At the B2GP-PLYP-D3(BJ)//ωB97X-D3(BJ) level, gaseous RhS⁺ (quintet, cation of: rhodium monosulfide) (remark: the triplet is spin-contaminated, so the true gap may differ much) shows an E(triplet) − E(quintet) of 0.33 eV.

At the PBE0-D3(BJ)//ωB97X-D3(BJ) level, gaseous WHCl2⁻ (quintet, anion of: dichlorohydridotungsten) (remark: the triplet is spin-contaminated, so the true gap may differ much) shows an E(triplet) − E(quintet) of 0.59 eV.

At the PBE0-D3(BJ)//ωB97X-D3(BJ) level, gaseous RuCl(NH2) (name: amidochlororuthenium) shows an E(triplet) − E(quintet) of 0.42 eV.

At the B2GP-PLYP-D3(BJ)//ωB97X-D3(BJ) level, gaseous CoCl2(NH2) (name: amidodichlorocobalt) (remark: the triplet is spin-contaminated, so the true gap may differ much; an electronic state is unsure) shows an E(triplet) − E(quintet) of 0.07 eV.

According to B2GP-PLYP-D3(BJ)//ωB97X-D3(BJ), gaseous Fe(acac)⁻ (quintet, anion of: (acetylacetonato)iron) (remark: the triplet is spin-contaminated, so the true gap may differ much) has an E(triplet) − E(quintet) of 0.36 eV.

According to B2GP-PLYP-D3(BJ)//ωB97X-D3(BJ), gaseous Nb(SH)2⁻ (quintet, anion of: bis(sulfanyl)niobium) (remark: a ground state's spin is unsure) has an E(triplet) − E(quintet) of 0.08 eV.

According to PBE0-D3(BJ)//ωB97X-D3(BJ), gaseous Mo(CO)(NH3) (name: ammine(carbonyl)molybdenum) has an E(triplet) − E(quintet) of 0.40 eV.

At the B2GP-PLYP-D3(BJ)//ωB97X-D3(BJ) level, gaseous RuH⁺ (quintet, cation of: ruthenium monohydride) (remark: a ground state's spin is unsure) shows an E(triplet) − E(quintet) of 0.05 eV.

At the ωB97M-V//ωB97X-D3(BJ) level, gaseous MoSCl⁻ (quintet, anion of: chlorosulfidomolybdenum) shows an E(triplet) − E(quintet) of 0.16 eV.

According to ωB97M-V//ωB97X-D3(BJ), gaseous FeOF2 (name: difluorooxoiron) (remark: the triplet is spin-contaminated, so the true gap may differ much) has an E(triplet) − E(quintet) of 0.30 eV.

At the B2GP-PLYP-D3(BJ)//ωB97X-D3(BJ) level, gaseous OsCl3⁻ (quintet, anion of: osmium trichloride) shows an E(triplet) − E(quintet) of 0.37 eV.

At the ωB97M-V//ωB97X-D3(BJ) level, gaseous Ru(OH)2 (name: dihydroxoruthenium) shows an E(triplet) − E(quintet) of 0.51 eV.